DFT results

tetragonal Cs2AuMnBr6 (I4/mmm) | PBEsol | Debye temperature derived from elastic moduli 126.7 K
triclinic BaAg2SnTe3Se (P1) | MACE-MPA-0 (machine-learned potential) | Debye temperature derived from elastic moduli 133.1 K
tetragonal TaNb4Se4 (I4/m) | PET-MAD-S 1.6 (machine-learned potential) | Debye temperature derived from elastic moduli 321.5 K
MgLaNiAl (Cmc21) | PBEsol | Debye temperature derived from elastic moduli 338.1 K
monoclinic CaCrMoO6 (Cm) | PET-OMat-S (machine-learned potential) | Debye temperature derived from elastic moduli 335.6 K
monoclinic CaSc2Zn9 (C2/m) | PBEsol | Debye temperature derived from elastic moduli 370.1 K
tetragonal LiAgAlGaS4 (I-4) | r²SCAN | Debye temperature derived from elastic moduli 316.4 K
hexagonal Co4Ni3Pd (P-6m2) | EAM (force field) | Debye temperature derived from elastic moduli 379.3 K
tetragonal Ni4Pt4Cu (I4/mmm) | EAM (force field) | Debye temperature derived from elastic moduli 268.1 K
orthorhombic Au6CuAl2 (Fmmm) | PBEsol | Debye temperature derived from elastic moduli 181.7 K
rhombohedral Ag6BiAsO8 (R3) | r²SCAN | Debye temperature derived from elastic moduli 145.6 K
monoclinic K3RbAuBr2Cl (Pm) | r²SCAN | Debye temperature derived from elastic moduli 153.0 K
orthorhombic CsLi2Sb (Pmmn) | PBEsol | Debye temperature derived from elastic moduli 178.2 K
monoclinic PbHgZnS3 (C2) | PET-OMAD-S+D3(BJ) (machine-learned potential) | Debye temperature derived from elastic moduli 205.6 K
orthorhombic Nb8Ge (Fmmm) | PBEsol | Debye temperature derived from elastic moduli 311.8 K
rhombohedral Cs5AuAs2 (R-3m) | PBEsol | Debye temperature derived from elastic moduli 109.5 K
tetragonal Ti5CuNi2 (I4/mmm) | MACE-MPA-0 (machine-learned potential) | Debye temperature derived from elastic moduli 348.8 K
triclinic Co6Ni5 (P-1) | MACE-MPA-0 (machine-learned potential) | Debye temperature derived from elastic moduli 534.5 K
LaNiCu2 (R3m) | PBEsol | Debye temperature derived from elastic moduli 259.1 K
orthorhombic Sc2PtNiZn4 (Amm2) | PET-OMat-S (machine-learned potential) | Debye temperature derived from elastic moduli 238.1 K
MgHgGePbP4 (I-4) | r²SCAN | Debye temperature derived from elastic moduli 275.3 K
orthorhombic Y3Mn4Sn4 (Immm) | PET-OMat-S (machine-learned potential) | Debye temperature derived from elastic moduli 267.1 K
monoclinic La6CO5 (C2/m) | PBEsol | Debye temperature derived from elastic moduli 383.2 K
monoclinic Pd4Au3In2 (C2/m) | PBEsol | Debye temperature derived from elastic moduli 220.1 K